With r2SCAN+rVV10//rev-vdW-DF2, we obtain for solid Cr(C15H39N4Si3) (C15H39N4Si3 has SMILES C[Si](C)(C)[N-]CCN(CC[N-][Si](C)(C)C)CC[N-][Si](C)(C)C) (molecular crystal, space group P21/c, 4 formula units per primitive cell) (remark: the same calculation in rev-vdW-DF2 missed its lab check on differences between like compounds) a magnitude of the static lattice energy (vibrations neglected) of 118.8 kJ mol⁻¹ and a subl. enthalpy (298 K, ΔE_static − 2RT approximation) of 113.8 kJ mol⁻¹.

With r2SCAN meta-GGA, we obtain for a Zn atom (bonded to 4 O; 3.83 Å from the defect) at an O vacancy holding one H (charge +1; as H on metal; the missing O was bonded to 2 In and 2 Zn; nearest metals In at 1.9 Å, Zn at 2.0 Å, Zn at 2.2 Å, In at 3.0 Å and Ga at 3.0 Å) in amorphous mixed oxide of indium, gallium and zinc in the atomic proportions 1:1:4 (remark: such values missed their lab check; a learned potential made the glass) a ⁶⁷Zn quadrupolar coupling constant C_Q of 21.5 MHz and an EFG tensor asymmetry of 0.15.

With one-shot HSE06 on r2SCAN+rVV10 orbitals and geometries, we obtain for a free-standing (001) slab of polar orthorhombic (Pca21) ZrO2 with 6 cation layers (polar axis c, 1×2 cell, with 2 × (OH⁻ added on the positive face and H⁺ added on the negative face), doped with 1 Y for Zr and 1 interstitial H per 53 Å² cell, dopants in the outermost cation layer at the polarization's negative face) (remark: the same calculation in r2SCAN+rVV10 missed its lab check) an Y seg. energy vs. mid-slab position (favourable when negative) of -1.292 eV per Y.

Calculations on MoOCl4 adsorbed on bare monoclinic HfO2(-111) (coverage 0.76 per nm², intact) with RPA@PBEsol//r2SCAN+rVV10 (remark: not checked against measurements) yield an electronic adsorption energy ΔE_ads, exothermic negative of -2.96 eV.

With HSE06 on r2SCAN geometries, we obtain for an O atom (bonded to 3 In and 1 Ga; 2.77 Å from the defect) at an O vacancy holding one H (charge -1; as H on metal; the missing O was bonded to 3 In and 1 Ga; nearest metals In at 2.1 Å, In at 2.2 Å, Ga at 2.5 Å, In at 2.7 Å and In at 3.6 Å) in non-crystalline In-Ga oxide of metal composition In:Ga = 3:1 (remark: such values missed their lab check; a learned potential made the glass; it may ionize in a larger cell; metals trap two of the electrons, and in HSE06 such forms are almost never as stable as charge +1) a ¹⁷O QCC (C_Q) of 3.98 MHz.

Calculations on the decomposition of surface-bound MoOCl3 to surface-bound MoCl3 and O on Mo(110) with 14.3 coadsorbed Zn atoms per nm² (1.12 nm² cell) with r2SCAN+rVV10//rev-vdW-DF2 (remark: the same calculation in rev-vdW-DF2 missed its lab check on clean surfaces' barriers) yield an Ea from the adsorbed reactant of 1.82 eV, a transition-state level on the energy profile, with the gas-phase reactant as zero of -0.51 eV and a transition-state energy relative to that on the clean surface, both referenced to the gas phase of 4.69 eV.

With optB88-vdW//rev-vdW-DF2, we obtain for atomic Si adsorbed on Ni-terminated δ-Ni2Si(100) (axes b < a < c) precovered with 3.8 SiCl per nm² (1.05 nm² cell) (remark: the same calculation in rev-vdW-DF2 missed its lab check on clean surfaces; the surface itself rearranges) an adsorption energy relative to that on the clean surface (positive = destabilized) of -0.05 eV.

With rev-vdW-DF2, we obtain for the reaction CH3C(CH2)2NH2* → CH3C(CH)(CH2)NH2* + H* on Pt(111) (remark: not checked against measurements) a ΔE_rxn (species adsorbed separately) of 0.64 eV.

With r2SCAN meta-GGA, we obtain for MgZnO2 in space group Pmc2₁ with 1.56% Cl substitution on the O sublattice, 6.6×10²⁰ cm⁻³ (ordered alloy, periodic array of neutral dopants, site beside 2 Mg and 2 Zn, at the undoped r2SCAN lattice, site symmetry m, no spin-orbit coupling) (remark: not checked against measurements; another form is close in energy, and other methods may prefer it) an EF relative to the CB edge (undoped host, rigid bands, equal number of added electrons) of 0.752 eV and an electronic density of states at EF from the undoped band structure, rigidly filled with the same number of conduction electrons of 1.6e+21 per eV per cm³.

Calculations on a 6-atom Sn cluster on Ru(0001) covered by a full monolayer of H in fcc hollow sites (lowest form found, unreacted with the surface) with r2SCAN+rVV10 (remark: this method missed its lab check; includes the adatoms' reaction with the surface's H; a larger cell may hold a lower, longer shape; rests on an intact structure that is metastable against reacting with the surface) yield an island binding energy per atom with respect to well-separated adatoms (> 0 if bound) of -0.14 eV and a dissociation energy for loss of one atom as an isolated adatom of -0.98 eV.

Calculations on Cl_O-doped TiO2 anatase (I41/amd) at 3.12% O-site occupancy (1.8×10^21 cm^-3) (periodic array of neutral dopants, at the undoped r2SCAN lattice, site symmetry m, no spin-orbit coupling) with HSE06 on r2SCAN geometries (remark: not checked against measurements) yield a Fermi-surface band velocity as a fraction of the undoped band's, corrected for folding by the dopant superlattice of 0.93, a fraction of spectral weight remaining in the unfolded band at the Fermi surface (FS) of 87 %, a fraction of the band's weight on chlorine at the Fermi surface of 0.2 % and a site-projected band weight at the Fermi surface (replaced atom, before doping) of 0.1 %.

Calculations on the reaction In-O-H* + ZrCl4 → In-O-ZrCl3* + HCl (next cycle's ligand exchange; following O-H* + InMe3 → O-InMe2* + CH4 and then O-InMe2* + H2O → O-InMe(OH)* + CH4 and then O-InMe(OH)* + H2O → O-In(OH)2* + CH4; the grafted In is bonded to one O and one OH of the surface) on α-cristobalite SiO2(101) with 4.9 single silanols per nm² (1.63 nm² cell) with rev-vdW-DF2//r2SCAN+rVV10 (remark: r2SCAN+rVV10 missed its lab check on barriers; a lower path may exist; the starting surface has a lower form) yield an intrinsic activation energy (adsorbed state to transition state) of 1.11 eV, an energy of the activated complex with the isolated reactants taken as zero of -0.68 eV, an Ea,rev (from adsorbed products) of 0.01 eV and an overall barrier height including desorption, max(Ej − Ei) over all states i and later states j of 1.38 eV.

Calculations on the band of the Si-N stretch of NH2 bonded to Hf and Si (the higher in wavenumber of 2 such; one mode per cell) at the reacting site before the step N-HfCl2(NH2)* + NH3 → N-HfCl(NH2)2* + HCl (earlier: HfCl4 binds at N-H and loses Cl as HCl, then NH3 replaces the grafted group's Cl with NH2, releasing HCl) on β-Si3N4(0001) with surface densities of 6.0 nm⁻² for NH2 and 6.0 nm⁻² for NH (1.5 nm² cell) with rev-vdW-DF2 (remark: such values missed their lab check in r2SCAN+rVV10) yield a vibrational frequency in the harmonic approximation of 818 1/cm.

Calculations on a Ni atom occupying a Si lattice site (NiSi) in Si2N2O (space group Cmc21, #36) (charge 0, spin 2, about C1 symmetry, nucleus: N with 2 Si at 1.70 Å and 1 Ni at 1.84 Å, 1.84 Å from the atom with the most spin) with r2SCAN on HSE06 geometries (remark: in a test radical the isotropic part was over 25% off the all-electron value) yield an isotropic part of the nitrogen-14 hyperfine tensor of 12.3 MHz and a dipolar hyperfine coupling T of ¹⁴N (A∥ = A_iso + 2T) of -2.22 MHz.

Calculations on CH3CH(CH3)N adsorbate on Al/Cu-terminated η2-CuAl(001) slab (axes b < c < a) with r2SCAN+rVV10//rev-vdW-DF2 (remark: the same calculation in rev-vdW-DF2 missed its lab check) yield a formation energy relative to CH4(g), NH3(g) and H2(g) of 1.81 eV.

Calculations on the Si-Ga pair (SiC–GaSi) in 4H-SiC (space group P63mc, #186) (4H polytype, charge 0, spin 1/2, on the hexagonal site of Si and the quasi-cubic site of C, about Cs symmetry, nucleus: C with 4 Si at 1.87 to 1.89 Å, 3.1 Å from the atom with the most spin) with PBEsol on HSE06 geometries (remark: a mean over unlike nuclei or directions) yield an isotropic HFCC for ¹³C of 5.92 MHz, an axial component b of the carbon-13 hyperfine tensor (A∥ = a + 2b) of 2.84 MHz and an atomic spin population (Voronoi partitioning) of 0.028 electrons.

Calculations on a gain peak (mostly the bend of OH bonded to Ga and In) in the infrared difference spectrum (after less before, reacting groups only, field normal to the surface, 20 cm-1 line width) of the step O-AlCl2* + H2O → O-AlCl(OH)* + HCl (earlier: AlCl3 monomer binds at O-H and loses Cl as HCl) on amorphous InGaZnO4 surface carrying 6.9 × 10¹⁴ OH/cm² (1.2 nm² cell) with r2SCAN+rVV10 (remark: not checked against measurements; one small patch, and a learned potential made the glass; noisy force constants; the product may have lower forms) yield a gain in integrated IR intensity per cell, taken as that of one line of matching height of 7.2 km/mol.

With r2SCAN with HSE06 band edges + a polaron self-interaction correction, we obtain for a Sr atom occupying a B lattice site (SrB) in Al7BN8 (space group Cm, #8) (an ordered alloy, in the growth that favours it most, with chemical potentials relative to the elements of -1.3 eV for Sr and -1.72 eV for B) (remark: the host itself is unstable; the chemical potentials are unsure; not converged with the cell's size; not checked against measurements) a ΔEf(q = 0) with the Fermi energy at the VBM of 1.56 eV.

With r2SCAN ΔSCF on r2SCAN+rVV10 geometries, we obtain for a Cl atom (in AlClHO; bonded to Al; accepting an H bond from O) of the adsorbed product of the step O-AlCl2* + H2O → O-AlCl(OH)* + HCl (earlier: AlCl3 monomer binds at O-H and loses Cl as HCl) on hydroxyl-covered hexagonal La2O3(0001) bearing 10.0 OH groups per square nanometer (coverage 0.83 per nm²) (remark: not checked against measurements; one of several forms of this termination; the surface is metastable, as it has a lower form; the product may have lower forms; a little less sure, as it converged slowly) a chemical shift ΔEb of the chlorine 2p3/2 binding energy relative to chlorine bonded to aluminum in AlCl3 vapour of -3.43 eV and a final-state term of ΔBE(Cl 2p3/2) vs. gas-phase AlCl3 (reference Cl bonded to Al) of -1.14 eV.

Calculations on a parallel bilayer of WSi2N4 sliding from AbBcBbA BcCaCcB to AbBcBbA CaAbAaC stacking (under a vertical pressure of 8 GPa, sites lettered from the bottom, anions in capitals) with DFT-LDA (remark: the same calculation in r2SCAN+rVV10 missed its lab check) yield a width of a shear domain wall in the Frenkel–Kontorova model of 4.01 nm.

With HSE06 hybrid DFT, we obtain for the Li-Pt pair (Li_i–Pt_Si) in Si-I (net spin 1 μB at charge 0 and 2 μB at charge -1) (remark: the spin is unsure) a configuration-coordinate difference ΔQ between the q = 0 and q = -1 equilibrium geometries of 1.47 amu^½ Å and a ΔR_max between charge states 0 and -1 of 0.09 Å.

Calculations on a C atom (in C9H24N3Zr; bonded to 2 H, N and C; one of 3 alike) of the adsorbed product of the step O-H* + Zr(NEtMe)4 → O-Zr(NEtMe)3* + HNEtMe on amorphous Ta2O5 with 4.7 OH per nm² (coverage 0.79 per nm²) with HSE06 ΔSCF on r2SCAN+rVV10 geometries (remark: not checked against measurements; one small patch, and a learned potential made the glass; the surface is metastable, as it has a lower form; the product may have lower forms) yield a C 1s core-level shift (CLS) vs. gas-phase TEMAZ C bonded to 2 H, N and C of -0.71 eV.

Calculations on a Pd atom occupying an Al lattice site (PdAl) in ordered In0.25Al0.75As (space group P-43m, #215) (an ordered alloy, in the growth that favours it most, with chemical potentials relative to the elements of -0.75 eV for Pd and -1.11 eV for Al) with r2SCAN with HSE06 band edges (remark: not checked against measurements) yield a ΔEf(q = +2) with the Fermi energy at the VBM of 1.70 eV, a ΔEf(q = +1) with the Fermi energy at the VBM of 1.65 eV, a ΔEf(q = 0) with the Fermi energy at the VBM of 2.17 eV, a ΔEf(q = -1) with the Fermi energy at the VBM of 3.09 eV, a ΔEf(q = -2) with the Fermi energy at the VBM of 4.69 eV and a ΔEf(q = -3) with the Fermi energy at the VBM of 6.87 eV.

With r2SCAN+rVV10, we obtain for the reaction Al* + 3 F* + 3 HI(g) → Al vacancy + AlI3(g) + 3 HF(g) at a top Al atom (originally bonded to 5 F) on α-AlF3(11-20) (1.39 nm² cell) (remark: this method missed its lab check on which materials etch) an energy change of the overall reaction per etched atom of 5.24 eV.

With r2SCAN+rVV10 on rev-vdW-DF2 geometries, we obtain for an ordered monolayer of the phosphonic acid C2H7O3P (R-PO(OH)2 → RPO3H* + ½ H2, R = ethyl) on adsorbate-free Rh(111) surface (4.6 molecules per nm², 2 per cell) (remark: not checked against measurements) a reaction energy per molecule relative to the uncoated surface and gas-phase molecules (negative = favorable) of -1.89 eV and a substrate workfunction (WF) before SAM deposition of 5.25 eV.

Calculations on the surface-bound O atom on the Al-terminated NiAl(100) slab (the most weakly bound atom of an adsorbed layer of 4.5 O atoms/nm² (3 per cell), with the others left on the surface, most stable site) with rev-vdW-DF2 (remark: the layer reconstructs the surface, and other reconstructions may be lower) yield a maximum host-atom displacement induced by all O atoms in the cell of 1.54 Å and a lattice distortion energy of the host per cell, induced by all O atoms together of 1.61 eV.

Calculations on gaseous MnCp(CO)(PH3) (name: carbonyl(cyclopentadienyl)(phosphine)manganese) with ωB97M-V//ωB97X-D3(BJ) (remark: a ground state's spin is unsure; spin-contaminated) yield a ΔE_relax (anion, neutral geometry → anion geometry) of -0.29 eV.

With r2SCAN on r2SCAN+rVV10 geometries, we obtain for an unsupported 8-cation-layer Hf0.5Zr0.5O2 (100) slab cleaved from the tetragonal P42/nmc phase (indexed on a 3.6 × 3.6 × 5.2 Å cell, Hf and Zr in alternate planes, with 1 × (O replaced by 2 Cl) on each face per 37 Å² cell) (remark: not checked against measurements) a surface energy σ (mean of both faces, relative to the crystal and free HCl and H2O at 0 K) of 0.51 J/m^2, a ΔE vs. bulk m-phase (P21/c) and free HCl and H2O at 0 K of 260.7 meV per cation, a bulk energy of the parent phase with respect to monoclinic P21/c bulk of 113.7 meV per cation and a magnitude of the vacuum-level step across the film of 0.00 eV.

Calculations on a Co atom occupying a W lattice site (CoW) in W2N (space group I41/amd, #141) with RPBE on r2SCAN geometries (remark: not checked against measurements; the host's order may not be its lowest) yield a defect formation energy of dissolved Co, chemical potentials fixed by bulk Co and bulk W of -0.18 eV.

With ωB97M-V/SMD//B3LYP-D4 with no outer waters, we obtain for the aqueous conversion of [Ga(C6H19N4)(OH)(H2O)2]³⁺ (octahedral, singlet, ligand bound by 3 amine N, protonated at amine N) to [Ga(C6H18N4)(H2O)2]³⁺ (octahedral, singlet, ligand bound by 4 amine N) (balanced by liquid water; ligand, in any protonation state: triethylenetetramine) (remark: not checked against measurements) a ΔG° at 25 °C of -0.6 kJ mol⁻¹.

With PBEsol ΔSCF on r2SCAN+rVV10 geometries, we obtain for an N atom (bonded to H, and to 3 Ir of the surface) of intact adsorbed NH on Ir(111)-(2×2)-O (θ = 1/4, fcc sites) (coverage 0.98 per nm²) a binding energy of the N 1s photoemission line (zero at the Fermi level, calibrated using one measured line) of 398.30 eV.

With HISS, we obtain for the oxygen-vacancy–sulfur complex near the interface of Al2O3-capped GaN(0001) (0.8 Å into the amorphous Al2O3 from interface 1, the Ga face, (0001), of GaN against Al2O3) (remark: one site in one model; a metastable level in HSE06; includes a wider rearrangement of the stack; the same calculation in HSE06 missed its lab check) a defect transition level (+2/+1) above EV of GaN of 1.75 eV.